Calculated properties

Mn2CoNi in Pmmm | r²SCAN | density of states within about 0.4 eV of the Fermi energy: 0.800 states/eV per atom | spin polarisation in the vicinity of the Fermi level: -44.16 % | maximum site-projected spin moment: 3.451 Bohr magnetons
tetragonal Ti3Ta2Al11 in No. 99 | PBE | density of states within about 0.4 eV of the Fermi energy: 0.402 states/eV per atom
trigonal AuCuSn2 in No. 156, -3.6% biaxial strain parallel to (0001), zero out-of-plane strain | PBEsol | density of states within about 0.4 eV of the Fermi energy: 0.310 states/eV per atom | energy difference ΔE with respect to the unstrained lattice: 40.37 meV per atom | average in-plane stress (tensile positive): -9.270 GPa
Sc5Al2P7 in C2/m | vdW-DF-cx | density of states within about 0.4 eV of the Fermi energy: 0.164 states/eV per atom
orthorhombic NbMo3S8 in No. 44, -1.6% strain applied along the [100] axis | LDA (remark: doubtful) | density of states within about 0.4 eV of the Fermi energy: 0.242 states/eV per atom
rhombohedral V7Fe6 in No. 166 | PBEsol | density of states within about 0.4 eV of the Fermi energy: 1.300 states/eV per atom | spin polarisation in the vicinity of the Fermi level: -6.58 % | maximum site-projected spin moment: 0.874 Bohr magnetons
tetragonal LaGa6 in No. 125 | PBEsol | density of states within about 0.4 eV of the Fermi energy: 0.232 states/eV per atom
Si6Ge3CSn2 in Cm, -2.25% biaxial strain in the (001) plane, other dimensions held | PBEsol | density of states within about 0.4 eV of the Fermi energy: 0.124 states/eV per atom
gamma-Ni, magnetic moments reversed on every other (001) plane | LDA (remark: doubtful: the average over energy may be far from the value at the Fermi level itself, and can even change the other way) | density of states within about 0.4 eV of the Fermi energy: 2.121 states/eV per atom
trigonal NbSSe in No. 156, biaxial ε∥ = +0.8%, (0001) plane | GFN1-xTB (tight binding) | density of states within about 0.4 eV of the Fermi energy: 1.040 states/eV per atom | energy difference ΔE with respect to the unstrained lattice: 0.992 meV per atom | average in-plane stress (tensile positive): 0.940 GPa
orthorhombic V2NbMoO8 in No. 65, +0.8% strain applied along the [001] axis | PBEsol | density of states within about 0.4 eV of the Fermi energy: 0.515 states/eV per atom | spin polarisation in the vicinity of the Fermi level: 44.04 % | maximum site-projected spin moment: 1.313 Bohr magnetons | energy difference ΔE with respect to the unstrained lattice: 0.465 meV per atom | uniaxial normal stress (compression negative): 2.063 GPa
monoclinic ordered W0.5Mo0.5Se0.75Te1.25 in No. 6 | optB88-vdW | density of states within about 0.4 eV of the Fermi energy: 0.336 states/eV per atom
WSiC2 in P3m1 | r²SCAN | density of states within about 0.4 eV of the Fermi energy: 0.338 states/eV per atom
trigonal NbMo2N3 in No. 164 | SCAN | density of states within about 0.4 eV of the Fermi energy: 0.428 states/eV per atom
LuBa2Cu3O6 in P4/mmm, +1% biaxial strain in the (110) plane | r²SCAN | density of states within about 0.4 eV of the Fermi energy: 0.389 states/eV per atom | energy difference ΔE with respect to the unstrained lattice: 1.826 meV per atom | average in-plane stress (tensile positive): 1.863 GPa
monoclinic ordered Cd2In0.5Ga0.5O3 in No. 10 | revPBE+D3(BJ) | density of states within about 0.4 eV of the Fermi energy: 0.161 states/eV per atom